Computed values

compound; space group; method; result
CaCuZn; C2/m; r²SCAN; "PDOS(EF) of calcium 3d orbitals per eV per atom of Ca 0.56; PDOS(EF) of copper 3d orbitals per eV per atom of Cu 0.071; PDOS(EF) of zinc 3d orbitals per eV per atom of Zn 0.006"
BBi3Zr5; P63/mcm; r²SCAN; "PDOS(EF) of zirconium 4d orbitals per eV per atom of Zr 0.48; PDOS(EF) of boron 2p orbitals per eV per atom of B 0.10; PDOS(EF) of bismuth 6s orbitals per eV per atom of Bi 0.015; PDOS(EF) of bismuth 6p orbitals per eV per atom of Bi 0.056"
GaRu5V4; P4/mmm; r²SCAN; "PDOS(EF) of vanadium 3d orbitals per eV per atom of V 1.33; PDOS(EF) of ruthenium 4d orbitals per eV per atom of Ru 0.48; PDOS(EF) of gallium 4s orbitals per eV per atom of Ga 0.011; PDOS(EF) of gallium 4p orbitals per eV per atom of Ga 0.062"
P4SbY6; Cmcm; r²SCAN; "PDOS(EF) of yttrium 4d orbitals per eV per atom of Y 0.56; PDOS(EF) of antimony 5s orbitals per eV per atom of Sb 0.004; PDOS(EF) of antimony 5p orbitals per eV per atom of Sb 0.050; PDOS(EF) of phosphorus 3p orbitals per eV per atom of P 0.052"
Ca2PdZn6; P-3m1; r²SCAN; "PDOS(EF) of calcium 3d orbitals per eV per atom of Ca 0.51; PDOS(EF) of palladium 4d orbitals per eV per atom of Pd 0.17; PDOS(EF) of zinc 3d orbitals per eV per atom of Zn 0.007"
Nb6Sn5; Immm; r²SCAN; "PDOS(EF) of niobium 4d orbitals per eV per atom of Nb 0.76; PDOS(EF) of tin 5s orbitals per eV per atom of Sn 0.017; PDOS(EF) of tin 5p orbitals per eV per atom of Sn 0.13"
Ag2AuY2; I4/mmm; r²SCAN; "PDOS(EF) of yttrium 4d orbitals per eV per atom of Y 0.77; PDOS(EF) of silver 4d orbitals per eV per atom of Ag 0.026; PDOS(EF) of gold 5d orbitals per eV per atom of Au 0.11"
Sc3RhPtGa3Ge; P-6; r²SCAN; "PDOS(EF) of scandium 3d orbitals per eV per atom of Sc 0.55; PDOS(EF) of rhodium 4d orbitals per eV per atom of Rh 0.28; PDOS(EF) of platinum 5d orbitals per eV per atom of Pt 0.13; PDOS(EF) of gallium 4s orbitals per eV per atom of Ga 0.027; PDOS(EF) of gallium 4p orbitals per eV per atom of Ga 0.34; PDOS(EF) of germanium 4s orbitals per eV per atom of Ge 0.008"